Computed values

Q: What does GGA-PBEsol give for the (010) surface of Sr3Al2Si2 in Immm (9.5 Å film)?
A: The surface energy γ is 0.89 J/m^2.

Q: What does mBJ give for vanadium incorporated on the W sublattice in WPbO<sub>4</sub> in P2<sub>1</sub>3 (site fraction 1/4)?
A: The net spin magnetization integrated over the cell is 1 μ_B and the maximum atom-resolved spin moment is 0.501 μ_B.

Q: What does HSEsol give for anhydrous magnesium sulfate(100) in I-4 (10.4 Å thick)?
A: The theoretical E<sub>g</sub> is 6.67 eV.

Q: What does r2SCAN meta-GGA give for a neutral Cr monovacancy (V<sub>Cr</sub>) in a sheet of Cr<sub>2</sub>PdTe<sub>6</sub> (simulation box of 36 atoms)?
A: The vertical distance between the top and bottom atoms is 3.753 Å, the average outward displacement of the defect's nearest neighbors is -0.048 Å and the maximum displacement of a host atom from its unrelaxed position is 0.761 Å.